{"formula": "Co2BPSe6", "sg": "P42nm", "xc": "r2SCAN+rVV10", "net magnetic moment μ [μ_B/atom]": 0.00}
{"formula": "AgGaS₄Zn₂", "sg": "#31", "xc": "r2SCAN+rVV10", "net magnetic moment μ [μ_B/atom]": 0.00}
{"formula": "FeSeF7", "sg": "Cmc21", "xc": "r2SCAN+U", "net magnetic moment μ [μ_B/atom]": 0.00}
{"formula": "GaV12O30", "sg": "Pmm2", "xc": "r²SCAN", "remark": "the magnetic order is undecided", "net magnetic moment μ [μ_B/atom]": 0.02}